| compound | space group | case | method | surface energy [J/m²] |
|---|---|---|---|---|
| La$_4$N$_2$S$_3$ | Pnnm | (100) surface, t$_{film}$ = 10.2 Å | PET-OMAD-S (machine-learned potential) | 0.63 |
| LaCuAl$_3$ | I4mm | (100) surface, t$_{film}$ = 6.4 Å | PET-MAD-S 1.6 (machine-learned potential) | 1.31 |
| NiWO4 | P2/c | (001) surface, 5.0 Å film | DFT-PBE | 0.82 |
| MgZnO$_2$ | R3m | (11-20) surface, t$_{film}$ = 8.1 Å | DFT-r2SCAN | 1.35 |